First-principles data

According to r²SCAN, tetragonal strontium orthogermanate in I4/mmm (+2% biaxial strain in the (001) plane) has a volume per atom of 13.3 Å³ per atom.

According to HSE, orthorhombic lanthanum gold selenide LaAuSe2 in Pnnm (on the lattice of LaAuS2) has an average nearest-neighbor distance of 2.565 angstrom and an average distance from the Se site to the atoms in its nearest-neighbour shell of 2.446 angstrom.

At the LDA level, tetragonal Ba2Zn2OSe2F2 in I4/mmm shows a minimum optical phonon frequency ω_min at the Γ point (imaginary modes negative) of 80.31 cm⁻¹.

According to HSE, cubic magnesium thallium fluoride MgTlF3 in Pm-3m (at 4 GPa) has a theoretical Eg of 5.17 eV.

At the B3LYP level, monoclinic cesium aluminum selenide CsAlSe3 in Cc (+1.6% biaxial strain in the (001) plane) shows a theoretical smallest valence-to-conduction band gap at the same k-point of 3.182 eV.

According to LDA, trigonal ordered HgS0.25Se0.25Te0.5 in P3m1 (remark: doubtful: it includes the strain energy of another functional's geometry) has a ΔHf of -0.13 eV atom⁻¹.

According to EAM (force field), CoPt3 in I4/mmm (remark: without LO-TO splitting) has a highest optical phonon frequency at Γ of 206 cm⁻¹.

According to optB88-vdW, orthorhombic ordered AgAuTe0.5Se0.5 in Cmm2 has a volume per atom of 26.1 Å³ per atom.

According to HSE, hexagonal NaSrAt3 in P63/mmc (at 3 GPa) has a theoretical smallest valence-to-conduction band gap at the same k-point of 2.299 eV.

At the GGA-PBEsol level, tetragonal La3O4Br in P4/mmm shows a bulk elastic modulus of 56 GPa.

According to PET-OMat-S (machine-learned potential), orthorhombic Ti2Mo2CN3 in Imm2 (remark: without LO-TO splitting) has a highest optical phonon frequency at Γ of 672 cm⁻¹.

At the r2SCAN+D4 level, trigonal ordered GaP0.75As0.25 in P3m1 (+0.5% biaxial strain in the (11-20) plane) shows a mean clamped-ion dielectric constant of 9.635 and a polarization-averaged long-wavelength refractive index of 3.104.

According to r²SCAN, hexagonal cadmium boride CdB2 in P6/mmm has a density of states N(E) averaged over approximately EF ± 0.4 eV of 0.219 states/eV per atom.

At the mBEEF level, Mg2Cd3HgS6 in P3m1 shows a mh* (harmonic average over directions) of 0.484 m0.

At the r²SCAN level, rhombohedral ordered Mg0.2Cd0.2Zn0.6S in R3m shows a Debye temperature from elastic constants of 316.1 K.

At the r²SCAN level, cubic tin silver germanide SnAgGe in F-43m (remark: without LO-TO splitting) shows a highest optical phonon frequency at Γ of 133 cm⁻¹.

According to MACE-MPA-0 (machine-learned potential), cubic magnesium yttrium sulfide MgY3S in Pm-3m has a ΔHf of -0.71 eV atom⁻¹.

According to GGA-PBEsol, tetragonal Nb2Zn intermetallic in P4/nmm has a density of states N(E) averaged over approximately EF ± 0.2 eV of 0.924 states/eV per atom, a Drude ħω_p (rms average over x, y and z) of 4.309 eV, an intraband plasma energy for polarisation parallel to the basal plane of 4.596 eV, a c-axis Drude plasma frequency of 3.667 eV, a direction-averaged resistivity scaling figure of merit (ρ0λ) of 10.60 10⁻¹⁶ Ω m² and a (ρλ)_ab of 8.986 10⁻¹⁶ Ω m².

According to HSE, tetragonal titanium zirconium vanadium germanide Ti2ZrVGe2 in P-4m2 has a theoretical Eg of 0.00 eV.

According to vdW-DF3-opt2, cubic CuGaAl intermetallic in F-43m has a density of states N(E) averaged over approximately EF ± 0.2 eV of 0.290 states/eV per atom and an average band velocity magnitude at EF of 11.60 10⁵ m/s.

According to r²SCAN, triclinic Al2Te2S in P1 has a mean clamped-ion dielectric constant of 6.562 and a polarization-averaged long-wavelength refractive index of 2.562.

At the GGA-PBEsol level, trigonal titanium niobium carbide TiNb3C2 in P3m1 shows a ΔHf of -0.57 eV atom⁻¹.

According to GGA-PBEsol, Ge7Sb in R3m has a ΔHf of 0.22 eV atom⁻¹.

At the GGA-PBEsol level, rhombohedral TaZrCrMo3 intermetallic in R3m (on the lattice of HfZrCrMo3) shows a density of states N(E) averaged over approximately EF ± 0.2 eV of 0.683 states/eV per atom.